Simulation summary

Crystal & Symmetry & System & Method & Result \\
\hline
orthorhombic BaH4O4P2 & Ccce & uniaxial ε_[001] = +1%, ε_⊥ = 0 & r2SCAN+D3(BJ) & mean nearest-neighbour distance 1.568 Å; d_min(P–first shell) 1.403 Å; maximum first-shell P–neighbour separation r_max 1.512 Å \\
triclinic C6H12N2PdS4 & P-1 & -3% biaxial strain in (100), no Poisson relaxation & HSE06+D3 & mean nearest-neighbour distance 1.273 Å; d_min(Pd–first shell) 2.301 Å; maximum first-shell Pd–neighbour separation r_max 2.322 Å \\
trigonal Mo3Nb4Ni2 & P-3m1 & uniaxial ε_[1-100] = -2.25%, ε_⊥ = 0 & DFT-r2SCAN & mean nearest-neighbour distance 2.616 Å; d_min(Nb–first shell) 2.601 Å; maximum first-shell Nb–neighbour separation r_max 3.180 Å \\
Pb2OF2 & P42/nmc & on the lattice of Sn2OF2 & DFT-PBEsol & mean nearest-neighbour distance 2.310 Å; mean distance d_avg of the 6 nearest atoms from the Pb site 2.430 Å \\
rhombohedral Mg5PbSSe5 & R3 & with the lattice vectors of Mg5HgSSe5 & DFT-HSE06 & mean nearest-neighbour distance 2.530 Å; mean distance d_avg of the 4 nearest atoms from the Pb site 2.881 Å \\
tetragonal Ge2InMgPd8Pt2 & I4/mmm & +3.6% biaxial strain in (001), no Poisson relaxation & DFT-r2SCAN & mean nearest-neighbour distance 2.648 Å; d_min(In–first shell) 2.887 Å; maximum first-shell In–neighbour separation r_max 2.930 Å \\
cubic AgAl & Pm-3m & with the lattice vectors of AgIn & DFT-r2SCAN & mean nearest-neighbour distance 2.997 Å; mean distance d_avg of the 8 nearest atoms from the Al site 2.997 Å \\
zircon O4ScV & - & +3% biaxial strain in (110), no Poisson relaxation & DFT-HSE06 & mean nearest-neighbour distance 1.790 Å; d_min(O–first shell) 1.710 Å; maximum first-shell O–neighbour separation r_max 1.710 Å \\
orthorhombic S3Sc2 & Fddd & +2.4% biaxial strain in (001), no Poisson relaxation & DFT-HSE06 & mean nearest-neighbour distance 2.566 Å; d_min(Sc–first shell) 2.563 Å; maximum first-shell Sc–neighbour separation r_max 2.669 Å \\
tetragonal Al6Cu4IrNi & P4mm & with the lattice vectors of Ru4IrNiAl6 & DFT-r2SCAN & mean nearest-neighbour distance 2.556 Å; mean first-shell distance ⟨R⟩ for the Cu site 2.682 Å \\
orthorhombic C4GeSi5 & Imm2 & uniaxial ε_[100] = +2%, ε_⊥ = 0 & DFT-r2SCAN & mean nearest-neighbour distance 1.951 Å; d_min(C–first shell) 1.896 Å; maximum first-shell C–neighbour separation r_max 1.956 Å \\
β-Cr2N & P-31m & +3% uniaxial strain along [1-100], other dimensions held & DFT-r2SCAN & mean nearest-neighbour distance 1.929 Å; d_min(Cr–first shell) 1.920 Å; maximum first-shell Cr–neighbour separation r_max 1.966 Å \\
tetragonal AgMn2Ta3 & P4/mmm & with the lattice vectors of Hf3Mn2Ag & DFT-PBEsol & mean nearest-neighbour distance 2.732 Å; mean first-shell distance ⟨R⟩ for the Ta site 2.793 Å \\
trigonal CNVW & P3m1 & uniaxial ε_[1-100] = +1.6%, ε_⊥ = 0 & DFT-r2SCAN & mean nearest-neighbour distance 2.095 Å; d_min(V–first shell) 2.023 Å; maximum first-shell V–neighbour separation r_max 2.208 Å \\
TiNbMn2 & P4/mmm & on the lattice of HfNbMn2 & DFT-PBEsol & mean nearest-neighbour distance 2.657 Å; mean distance d_avg of the 8 nearest atoms from the Ti site 2.657 Å \\
orthorhombic BrNiO & Pmmn & with the lattice vectors of TiOBr & r2SCAN+rVV10 & mean nearest-neighbour distance 2.164 Å; mean distance d_avg of the 4 nearest atoms from the Ni site 2.037 Å \\
monoclinic Ag2Li7Mg5Ni4 & Cm & +1% biaxial strain in (001), no Poisson relaxation & DFT-r2SCAN & mean nearest-neighbour distance 2.616 Å; d_min(Ni–first shell) 2.551 Å; maximum first-shell Ni–neighbour separation r_max 3.310 Å \\
trigonal Co4Fe3Mn3 & P3m1 & with the lattice vectors of Fe3Co4Pd3 & DFT-r2SCAN & mean nearest-neighbour distance 2.540 Å; mean distance d_avg of the 12 nearest atoms from the Mn site 2.631 Å \\
rhombohedral C2HfTa & R-3m & -3% biaxial strain in (10-10), no Poisson relaxation & DFT-r2SCAN & mean nearest-neighbour distance 2.202 Å; d_min(Hf–first shell) 2.239 Å; maximum first-shell Hf–neighbour separation r_max 2.271 Å \\
rhombohedral As6GaIn6Sb & R3m & +3.6% biaxial strain in (0001), no Poisson relaxation & DFT-r2SCAN & mean nearest-neighbour distance 2.677 Å; d_min(In–first shell) 2.666 Å; maximum first-shell In–neighbour separation r_max 2.803 Å \\
tetragonal MoN4Na2Si & I-4 & with the lattice vectors of Na2GeMoN4 & DFT-HSE06 & mean nearest-neighbour distance 1.962 Å; mean distance d_avg of the 4 nearest atoms from the Si site 1.742 Å \\
cubic AuRhSnTi & F-43m & with the lattice vectors of TiRhCuSn & DFT-r2SCAN & mean nearest-neighbour distance 2.711 Å; mean distance d_avg of the 8 nearest atoms from the Au site 2.711 Å \\
trigonal S7SeSn2V2 & P3m1 & with the lattice vectors of Nb2Sn2S7Se & r2SCAN+rVV10 & mean nearest-neighbour distance 2.490 Å; mean distance d_avg of the 6 nearest atoms from the V site 2.455 Å \\
monoclinic Ge2Se2Te2Ti & C2/m & with the lattice vectors of Ge2SnSe2Te2 & rev-vdW-DF2 & mean nearest-neighbour distance 2.617 Å; mean distance d_avg of the 6 nearest atoms from the Ti site 2.717 Å \\